Simulation summary

Crystal & Case & Theory & Remark & Result \\
\hline
amorphous SiO$_{2}$ functionalized with Si-CH$_{3}$ at 4.1 groups per nm² & etch step (*O)3Si(CH3) + HF(g) + HF(g) → (*O)2SiF(CH3) + *OH + HF(g) (HF breaking the Si-O back bond, with a second HF as the proton's relay), reacting Si initially has nearest neighbors O at 1.62, 1.64 and 1.67 Å and C at 1.85 Å and loses its bond to the one at 1.62 Å, 1.45 nm² cell & HSE06-D3(BJ)//r2SCAN+rVV10 & one patch of a glass that a learned potential made; one site of one small amorphous model & calculated electronic gap of the starting thin slab model, counting surface states 6.96 eV; vacuum-referenced highest occupied eigenvalue of the slab prior to the step -7.94 eV; slab LUMO energy vs. vacuum before the reaction step -0.98 eV \\
Si(111), with one Cl on each top Si atom & etch step (*Si)3SiCl + HF(g) → (*Si)3SiF + HCl(g) (HF replacing Cl), 1.15 nm² cell & HSE06-D3(BJ)//r2SCAN+rVV10 & its k-points omit Γ, so the gap may be too wide & calculated electronic gap of the starting thin slab model, counting surface states 1.76 eV; vacuum-referenced highest occupied eigenvalue of the slab prior to the step -6.34 eV; slab LUMO energy vs. vacuum before the reaction step -4.58 eV; calculated HOMO–LUMO gap of the thin slab at the transition state, including surface states 1.76 eV; calculated electronic gap of the thin product slab (surface states included, no gas-phase products present) 1.76 eV; position of the slab's highest occupied electronic level after the step and loss of any gaseous product (vacuum level set to zero) -6.42 eV \\
β-Si$_{3}$N$_{4}$(0001) with a mixed termination of 6.0 OH nm⁻² and 6.0 NH nm⁻² & etch step (*N)2(*NH)SiF + HF(g) + H2O(g) → (*N)2SiF2···*NH2 + H2O(g) (HF adding across the Si-N back bond (to *NH), with H2O as the proton's relay), simulation box with 1.50 nm² in-plane area & HSE06-D3(BJ)//r2SCAN+rVV10 & one edge is a state of the slab's back; the surface is metastable, as it has a lower form & calculated electronic gap of the starting thin slab model, counting surface states 4.99 eV; vacuum-referenced highest occupied eigenvalue of the slab prior to the step -7.22 eV; slab LUMO energy vs. vacuum before the reaction step -2.22 eV; calculated HOMO–LUMO gap of the thin slab at the transition state, including surface states 5.02 eV; calculated electronic gap of the thin product slab (surface states included, no gas-phase products present) 5.03 eV; position of the slab's highest occupied electronic level after the step and loss of any gaseous product (vacuum level set to zero) -7.04 eV \\